First-principles data

## beta-Si₃N₄ (space group P6₃/m), Pt interstitial, lowest-energy structure taken separately for each charge
DD-r2SCAN results
remark: not checked against measurements
relaxation volume ΔV_rel of the -2 charge state, Fermi energy at the valence band edge: 4.4 Å^3
relaxation volume in charge state -2 with the Fermi level at the conduction band minimum: -0.1 Å^3
linear strain dependence of the formation energy under in-plane biaxial tension on (001), defect charge -2, Fermi level pinned at the valence band edge: -38 meV/%
strain derivative of the defect formation energy under uniaxial tension along [100], charge state -2, Fermi level at the VBM: -11 meV/%

## HfO2 (space group Pca21), C on O's site next to F on O's site, in its lowest form at each charge
HSE06 results
remark: not checked against measurements
relaxation volume ΔV_rel of the -3 charge state, Fermi energy at the valence band edge: 12.6 Å^3
relaxation volume in charge state -3 with the Fermi level at the conduction band minimum: 8.4 Å^3